Compound, Symmetry, Case, Functional, Remark, Work function φ [eV]
LaAgZn2, Fm-3m, "(110) facet, 9.7-Å-thick slab", r²SCAN, -, 3.50
HfAu5Zn4, P4/mmm, "(110) facet, 8.8-Å-thick slab", HSE, -, 4.52
BaCu2Sb2, P4/nmm, "(100) facet, 9.3-Å-thick slab", MS-B86bl, -, 3.65
Y3NiZn2Al3, P-62m, "(10-10) facet, 6.0-Å-thick slab", HSE, -, 2.88
ScAuAg, -, "(100) film, thickness ~9 Å, Cu replacing the outermost Ag atoms", r²SCAN, -, 3.77
Ti2MoAl, -, "(110) film, thickness ~14 Å, Nb replacing the outermost Ti atoms", HSE, -, 4.95
Pt3Cu4, I4/mmm, "(001) facet, 12.1-Å-thick slab", r2SCAN+SOC, -, 5.63
Ir2Rh3, P2_1/m, "(010) facet, 5.7-Å-thick slab", GGA-PBEsol, -, 5.25
TiCoAl, I4mm, "(100) facet, 5.6-Å-thick slab", HISS, -, 3.47
LaScAgGa, F-43m, "(110) surface, 10.1 Å film", HISS, -, 3.19
Hf5Ru4Ni, P4/mmm, "(101) facet, 12.5-Å-thick slab", WC, -, 3.22
fluorite-type PtSn2, -, "(110) facet, 6.8-Å-thick slab", r2SCAN+SOC, -, 4.51
MgIn2As2, -, "(10-10) film, ≈10-Å-thick layer, indices in the ordered crystal's lattice basis", r²SCAN, -, 4.96
MgInSnBi, P4mm, "(110) facet, 14.6-Å-thick slab", r²SCAN, -, 3.96
CaGa3Al, I4mm, "(100) surface, 6.5 Å film", LDA+SOC, -, 4.22
Ba4Ag2N, -, "(010) film, about 12 Å thick (on the ordered crystal's own axes)", HISS, -, 2.13
ordered Zr0.5Ti0.5Sb, P2_1, "(100) facet, 11.0-Å-thick slab", LDA, -, 4.27
MnP-type PtGe, -, "(110) facet, 9.4-Å-thick slab", r²SCAN, -, 4.77
Ta5WC6, C2/m, "(100) facet, 14.1-Å-thick slab", HSE, -, 4.08
PtTa2Se6, C2/m, "sheet, 2 layers", HISS, doubtful, 5.26
ScPd2Cu, I4/mmm, "(100) surface, 10.1 Å film", HSEsol, -, 3.84
tetragonal GeP, I4mm, "(110) facet, 5.0-Å-thick slab", BEEF-vdW, -, 5.19
YFeSi, P4/nmm, "(100) facet, 8.0-Å-thick slab", GGA-PBEsol, -, 3.68
NiV2Se4, C2/m, "(010) facet, 8.3-Å-thick slab", r2SCAN+rVV10, -, 5.04